Calculated properties

## NbBe3 (R-3m), r2SCAN structure
r²SCAN+SOC + Boltzmann transport with a constant mean free path results
remark: not checked against measurements
three-axis-averaged transverse orbital Δρ/ρ(0) at Bℓ = 100 T nm (ℓ the mean free path): 1.8 %
three-axis-averaged transverse orbital Δρ/ρ(0) at Bℓ = 1000 T nm (ℓ the mean free path): 59 %
orbital LMR at B × MFP = 100 T nm (mean of three axes): 1.0 %
orbital LMR at B × MFP = 1000 T nm (mean of three axes): 27 %